We ran DD-PBE0 on HSE06 geometries on W on Hf's site next to interstitial H in monoclinic HfO2 (P21/c) (charge -1, spin 1, about C1 symmetry, nucleus: O with 2 Hf at 2.02 to 2.10 Å, 1 W at 2.04 Å and 1 H at 2.13 Å, 2.04 Å from the atom with the most spin) and found that its ¹⁷O hyperfine coupling (A_xx + A_yy + A_zz)/3 is 2.21 MHz, its ¹⁷O anisotropic hfi parameter (A∥ − a)/2 is -2.46 MHz, its eQV_zz/h at the ¹⁷O nucleus is -2.99 MHz and its Voronoi atomic spin population ρ is 0.057 electrons.
When La+V co-substituted HfO₂ with the tetragonal P42/nmc structure (cation-site fractions: 3.12% La, 3.12% V) (stress-free, one quasi-random Hf30LaVO64 cell) is calculated with hybrid DFT (HSE06) (remark: the same calculation in r2SCAN+rVV10 missed its lab check; the tetragonal cell is distorted, and is tetragonal only on average; linear only in small fields), the mean static dielectric constant at fixed strain is 31.9, the smallest principal component of the clamped static dielectric tensor is 19.1, the intermediate principal static dielectric constant (strain-clamped) is 35.1 and the highest principal static relative permittivity at constant strain is 41.5.
When the gas-phase dissociative ionization e⁻ + IrCp(PH3) → Ir(PH3)⁺ + Cp + 2 e⁻ is calculated with CCSD(T)//ωB97X-D3(BJ) (remark: not checked against measurements), the thermodynamic threshold energy at 0 K is 10.75 eV.
When an Ir substitutional on Al in AlN (net spin 3 μB at charge -1 and 2 μB at charge -2) is calculated with DFT (r2SCAN) (remark: from an extrapolated curve; such barriers missed their lab check, and real ones can be far lower), the ΔE_b for electron capture, q = -1 (classical, from potential energy curves along the configuration coordinate) is 0.01 eV.
When Sn on In's site next to a vacancy of O in bixbyite In2O3 (Ia-3) (on the In site with 6 O neighbours at a mean 2.19 Å, net spin 1 μB at charge +2 and 0 μB at charge +1) is calculated with hybrid DFT (HSE06) (remark: one charge is never the lowest (negative U); the pair isn't bound at some charges; such energies were too low in their lab check), the Franck-Condon photoionization energy for electron release from charge +1 is 1.40 eV.
We ran DFT-PBEsol on the band of the rock of CH3 bonded to C (mixed with the rock of CH2 bonded to C and N; the 3rd highest in wavenumber of 3 such; one mode per cell) at the reacting site after the step Hf(NEtMe)4 → Hf(NEtMe)3* + NEtMe* on pristine β-Si₃N₄(0001) (1.5 nm² cell) (remark: such values missed their lab check in r2SCAN+rVV10; the product may have lower forms) and found that its band position (harmonic approximation) is 761 cm⁻¹.
When antipolar Pbca-HfO₂ with 12.5% of the host cations replaced by titanium (clamped to the polar phase's (111) plane at +2% biaxial strain, in its own lowest orientation, one quasi-random Hf28Ti4O64 cell) is calculated with r²SCAN+rVV10 (remark: not checked against measurements), the pseudocubic short-axis length is 5.001 Å, the intermediate pseudocubic lattice parameter is 5.057 Å and the longest pseudocubic lattice constant is 5.240 Å.
We ran HSE06 on r²SCAN geometries on an extra Mo atom in amorphous Ta3N5 (Fermi level at mid-gap) (remark: not checked against measurements; a learned potential made the glass) and found that its stable charge state q is 6 e.